Calculated properties

Formula & System & Method & Remark & Mean phonon-defect scattering rate at 2 THz (mass perturbation only) [ns⁻¹] & Mean phonon-defect scattering rate at 3 THz (mass perturbation only) [ns⁻¹] & Mean phonon-defect scattering rate at 4 THz (mass perturbation only) [ns⁻¹] & Mean phonon-defect scattering rate at 6 THz (mass perturbation only) [ns⁻¹] & Mean phonon-defect scattering rate at 8 THz (mass perturbation only) [ns⁻¹] & Mean phonon-defect scattering rate at 12 THz (mass perturbation only) [ns⁻¹] \\
\hline
β-silicon carbide & In substituting for C (InC), q = +2, S = 3/2, without phonon–carrier scattering, n$_{def}$ = 1×10²⁰ cm⁻³ & PBEsol (partly with r2SCAN force constants) + T-matrix and Boltzmann transport & the same calculation in r2SCAN missed its lab check on dopants that give free carriers; leaves out scattering by the defect's spin or reorientation; from a small supercell, whose images affect the defect strongly & 1.4 & 12 & 99 & 230 & 76 & 86 \\